Calculated properties

bare Ir(111) surface, surface Ir atom (bonded to 9 Ir, and to C of the adsorbate; 0.2 Å above the adsorbate-free surface's top heavy atom; one of 2 alike) beside intact adsorbed aniline, coverage 0.98 × 10¹⁴ cm⁻² by r2SCAN on r2SCAN+rVV10 geometries → Ir Bader charge (ground state) 0.04 e, final-state Bader charge of Ir, including the core-hole charge -0.12 e